Calculated properties

crystal & system & functional & remark & removal energy (at the easiest site found, with any ligands taken from the surface) [eV] \\
\hline
Si(111), H-capped at every top Si atom, with Cl in place of 7.8 H per nm² & removal of one surface atom as SiCl2(g), 1.15 nm² supercell & HSE06//r2SCAN+rVV10 & not checked against measurements; an upper bound & 5.54 \\